Simulation summary

formula; functional; result
arsenic migration along the Si⁰–Si³⁺–O pathway in model A of the interface between (001) silicon and SiO2 (entry 2, with Si–Si bond length 2.33 Å and Si–O–Si bond angle 124°) under an applied strain of -1.2%; HSE06 (VASP, on relaxed structures, mesh: 4); "formation energy (reference: atom in c-Si) 1.93 eV; reaction energy of the hop 2.01 eV"
Ar hopping along O-Si⁴⁺-O in large amorphous SiO2, model A (around 18: Si-O-Si 121° and 139°); PET-MAD (a learned potential); "formation energy (reference: atom in c-Si) -6.45 eV; reaction energy of the hop -0.199 eV"
O migration along Si²⁺–NH–Si⁴⁺ (NH substituting for O) at the Si(001)/SiO2 interface under +1.5% strain (model B, across 22, ∠Si–O–Si = 151°); r2SCAN (VASP, on a learned potential's structure); "formation energy (reference: atom in c-Si) 2.44 eV; activation energy for migration 1.59 eV"
Si diffusion at the +4.0%-strained SiO2/Si(110) interface along the O–Si⁴⁺–O path (model C, hop around site 29, ∠Si–O–Si = 155° and 155°); PET-MAD (a learned potential); "formation energy (reference: atom in c-Si) 4.59 eV; activation energy for migration 0.575 eV"
Ge migration along O–Si⁴⁺–O at the Si(001)/SiO2 interface (model A, site 3, Si–O–Si angles 124° and 162°); PET-MAD (a learned potential); "formation energy (reference: atom in c-Si) 4.40 eV; reaction energy of the hop -0.0894 eV"
Na hopping along O-Si⁴⁺-O in amorphous SiO2, model D (around 18: Si-O-Si 116° and 148°); r2SCAN (CP2K, relaxed); "formation energy (reference: atom in c-Si) -2.26 eV; reaction energy of the hop 0.489 eV"
Tl jump along the O-Si⁴⁺-O unit around site 19 (Si-O-Si bond angles of 142° and 132°) at the Si(001)-SiO2 interface with roughness; PET-MAD (a learned potential); "formation energy (reference: atom in c-Si) -2.19 eV; activation energy for migration 5.70 eV"
a-SiO2 model C O diffusion step at site 60 (path O-Si⁴⁺-O, Si-O-Si 131°/129°); HSE06 (VASP, on a learned potential's structure); "formation energy (reference: atom in c-Si) 4.35 eV; reaction energy of the hop 0.154 eV"
Si³⁺–O–Si⁴⁺ jump of P across site 7 (∠Si–O–Si = 129°) in model E of a thick rough Si(001)/SiO2 interface at a strain of +4.0%; PET-MAD (a learned potential); "formation energy (reference: atom in c-Si) 2.92 eV; activation energy for migration 1.10 eV"
Pb hop along O–Ge–O (Ge for Si⁴⁺, Si(110)/SiO2 interface, model D, around site 32, θ(Si–O–Si) = 158°, 128°); HSE06; "formation energy (reference: atom in c-Si) 1.47 eV; activation energy for migration 0.22 eV"
Sb hopping along Si³⁺-O-Si⁴⁺ at a Si(110)/SiO2 interface, model A (across 19: Si-O-Si 143°) at -1.2% strain; r2SCAN (CP2K, relaxed); "formation energy (reference: atom in c-Si) 3.86 eV; reaction energy of the hop -2.89 eV; activation energy for migration 0.18 eV"
B jump between two O neighbors of Si⁴⁺ at a thick, +4.0%-strained (001) Si/SiO2 interface (structure F, around site 3, Si-O-Si = 122° and 130°); PET-MAD (a learned potential); "formation energy (reference: atom in c-Si) 3.10 eV; reaction energy of the hop -1.59 eV"
As hopping along Si¹⁺-O-Sn(for Si⁴⁺) at a Si(110)/SiO2 interface, model A (across 34: Si-O-Si 164°) at +0.7% strain; PET-MAD (a learned potential); "formation energy (reference: atom in c-Si) 3.25 eV; reaction energy of the hop -0.797 eV"
carbon jump along Si(IV)-O-Si(IV) linkage 42 (Si-O-Si bond angle of 155°) in model C of amorphous SiO2; HSE06 (VASP, on a learned potential's structure); "formation energy (reference: atom in c-Si) 4.48 eV; activation energy for migration 0.658 eV"
P hopping along Ge(for Si³⁺)-O-Si⁴⁺ at a Si(001)/SiO2 interface, model B (across 2: Si-O-Si 125°) at -1.2% strain; PET-MAD (a learned potential); "formation energy (reference: atom in c-Si) 3.63 eV; reaction energy of the hop 0.692 eV"
carbon moving from the NH-substituted O site past Si⁴⁺ to O at the interface between Si(110) and SiO2 (model A, Si–O–Si angles of 129° and 153° around site 8); HSE06 (VASP, on relaxed structures); "formation energy (reference: atom in c-Si) 2.75 eV; reaction energy of the hop 1.46 eV"
germanium jump along Si(IV)-S-Si(IV) in amorphous SiO2 model G (across bridge 21, a 130° Si-O-Si bridge with O replaced by S); PET-MAD (a learned potential); "formation energy (reference: atom in c-Si) 3.62 eV; activation energy for migration 0.661 eV"
Si migration along SiH2–Si⁴⁺–O (SiH2 substituting for O) at the Si(001)/SiO2 interface (model A, around site 19, Si–O–Si angles 144° and 155°); HSE06; "formation energy (reference: atom in c-Si) 3.68 eV; reaction energy of the hop 0.232 eV"
interfacial aluminum migration via the Si⁰-Si²⁺-O route in Si(001)/SiO2 (structural model A, entry 55, d_Si-Si = 2.37 Å, θ_Si-O-Si = 148°); PET-MAD (a learned potential); "formation energy (reference: atom in c-Si) 2.79 eV; reaction energy of the hop -1.70 eV"
Pb hop at a rough Si(001)–SiO2 boundary (path Si²⁺-O-Si⁴⁺, across 26, θ(Si-O-Si) = 159°); PET-MAD (a learned potential); "formation energy (reference: atom in c-Si) 1.76 eV; reaction energy of the hop 0.557 eV"
Si hopping along Si¹⁺-Ge(for Si¹⁺)-O at a Si(111)/SiO2 interface, model A (entry 16: Si-Si 2.30 Å, Si-O-Si 135°); r2SCAN (CP2K, on a learned potential's structure); "formation energy (reference: atom in c-Si) 0.912 eV; reaction energy of the hop 0.249 eV"
platinum jump along the Si(II)–O–Si(II) bridge at the interface between Si(001) and SiO2 (model A, across 10, Si–O–Si bond angle 139°); PET-MAD (a learned potential); "formation energy (reference: atom in c-Si) 3.26 eV; activation energy for migration 0.258 eV"
Si hopping along O-Pt(for Si⁴⁺)-O at a Si(001)/SiO2 interface, model B (around 1: Si-O-Si 123° and 150°) at -3.0% strain; PET-MAD (a learned potential); "formation energy (reference: atom in c-Si) -2.20 eV; reaction energy of the hop -1.99 eV"
arsenic jump along O–Si(IV)–S, with sulfur replacing oxygen, at the interface between Si(110) and SiO2 at a strain of -5.0% (site 20 of model E, Si–O–Si angles of 148° and 132°); r2SCAN (VASP, relaxed, arrangements: 3, spin orbit: False); "formation energy (reference: atom in c-Si) 4.53 eV; reaction energy of the hop -1.16 eV"